{"compound": "WPd2Ag", "space_group": "P4/mmm", "system": "-0.75% biaxial strain in the (001) plane", "method": "PBEsol+DMFT", "long-time d-shell moment in the paramagnet (maximum over sites) [Bohr magnetons]": 0.000, "largest instantaneous d-electron local moment [Bohr magnetons]": 0.758, "quasiparticle mass enhancement": 1.018}
{"compound": "nickel zinc carbide Ni6Zn2C", "space_group": "No. 225", "method": "PBEsol+DMFT", "long-time d-shell moment in the paramagnet (maximum over sites) [Bohr magnetons]": 0.020, "largest instantaneous d-electron local moment [Bohr magnetons]": 0.997, "quasiparticle mass enhancement": 1.304}
{"compound": "intermetallic Nb5Fe", "space_group": "No. 123", "method": "PBEsol+DMFT", "long-time d-shell moment in the paramagnet (maximum over sites) [Bohr magnetons]": 0.638, "largest instantaneous d-electron local moment [Bohr magnetons]": 1.936, "quasiparticle mass enhancement": 1.335}
{"compound": "L21 TiNi2In", "method": "PBEsol+DMFT", "long-time d-shell moment in the paramagnet (maximum over sites) [Bohr magnetons]": 0.147, "largest instantaneous d-electron local moment [Bohr magnetons]": 1.617, "quasiparticle mass enhancement": 1.341}